Calculated properties

Crystal	Space group	System	Theory	Remark	Result
V5B2Si	I4/mcm	+1% uniaxial strain along [110]	DFT (r2SCAN)	-	electronic DOS in a window of about ±0.4 eV centered on the Fermi energy 0.434 states/eV per atom; total energy per atom referenced to zero strain 1.446 meV atom⁻¹; uniaxial tensile stress (negative in compression) 4.158 GPa
CuPt-ordered Ga2PAs	-	+0.75% (11-20) biaxial strain	DFT (PBEsol)	-	relative change in the (11-20) interplanar spacing -0.393 %
rhombohedral Li2NbBiO6	#146	uniaxially strained by -1% along [0001]	DFT (PBE)	-	hole effective mass m_h* harmonically averaged over directions 2.097 m0; total energy per atom referenced to zero strain 0.360 meV atom⁻¹; uniaxial tensile stress (negative in compression) -0.951 GPa
trigonal Cd2Bi2Te5	#164	uniaxially strained by +1.5% along [1-100]	rev-vdW-DF2	-	total energy per atom referenced to zero strain 0.688 meV atom⁻¹; uniaxial tensile stress (negative in compression) 0.452 GPa
monoclinic Ta3NbO10	#6	-2.4% (001) biaxial strain	DFT (PBE)	-	electron effective mass m* 0.60 m0
monoclinic KNaCo4Se4	#12	+1.5% (001) biaxial strain	DFT (r2SCAN)	-	net spin moment 0.87 Bohr magnetons per atom
hexagonal WMoTe4	#187	-1.5% (0001) biaxial strain	DFT-LDA	-	theoretical bandgap energy 0.64 eV
orthorhombic GeSi2O6	#21	-	DFT (PBE)	-	volume per atom 14.8 Å³/atom
Ti2N2O	Cmc21	-	DFT (PBEsol)	-	electron effective mass m* 0.91 m0
Sn2SiS6	-	sheet	DFT-LDA	-	theoretical direct band gap 1.256 eV
monoclinic ScYAl2N4	#6	-	DFT (PBE)	-	ρ 3.875 g/cm^3; mean nearest-neighbour distance 1.967 Å; unit-cell parameter a 5.087 Å; lattice parameter b 3.368 Å; unit-cell parameter c 6.099 Å; lattice parameter β (conventional cell) 90.70 °
hexagonal MoRu	#187	-0.8% (0001) biaxial strain	DFT-LDA	-	wavenumber of the lowest-lying optical phonon at the Brillouin zone centre (negative if imaginary) 146.4 cm⁻¹
HfTiSe2Te2	-	sheet	DFT (PBEsol)	doubtful	electronic DOS in a window of about ±0.2 eV centered on the Fermi energy 0.260 states/eV per atom
orthorhombic FeGeSi	#65	-3% (001) biaxial strain	optB86b-vdW	-	net spin moment 0.32 Bohr magnetons per atom
orthorhombic CdZn3S2Te2	#35	+2% (010) biaxial strain	DFT (r2SCAN)	-	longest center-to-vertex distance in the Cd coordination polyhedron 2.777 Å; relative change in the (010) interplanar spacing -1.404 %
rhombohedral RhCo3Pt	#160	-	DFT (PBEsol)	-	unit-cell parameter a 2.612 Å; unit-cell parameter c 31.14 Å; ρ 12.86 g/cm^3; mean nearest-neighbour distance 2.489 Å; distance from cobalt to the closest atom in its first coordination shell 2.421 Å; longest center-to-vertex distance in the Co coordination polyhedron 2.625 Å